1. cubic LiCoGa2 (space group Fm-3m, No. 225): PBE total magnetic moment per atom 0.0 Bohr magnetons per atom
2. monoclinic K4P2O7 (space group Cm, No. 8): r2SCAN total magnetic moment per atom 0.0 Bohr magnetons per atom
3. monoclinic Tl3O3F (space group Pm, No. 6): r2SCAN+rVV10 total magnetic moment per atom 0.0 Bohr magnetons per atom
4. cubic Rb2NaVCl6 (space group Fm-3m, No. 225): r2SCAN+rVV10 total magnetic moment per atom 0.0 Bohr magnetons per atom